Computed values

[PBE, from the Fermi surface] Sc6ReSb2 in P-62m: directionally averaged Drude plasma energy = 1.64 eV